H-terminated Ge(100)-(2×1) (one H per dimer atom), surface Ge atom (bonded to H and 2 Ge, and to F of the adsorbate; 0.1 Å above the adsorbate-free surface's top heavy atom; one of 2 alike) beside reacted XeF2 (split into Xe (with no bond to the surface) and 2 × F (on Ge)), adsorbed at an areal density of 0.78/nm² by HSE06 ΔSCF on r2SCAN+rVV10 geometries (remark: its lab check passed, but had no case like this; a 3p hole stands in for the 3d one; other products may be lower) → EB(Ge 3d5/2) (adsorbate-free surface E_vac = 0, calibrated to one experimental line) 34.59 eV, Ge 3d5/2 binding energy shift relative to the substrate peak 0.89 eV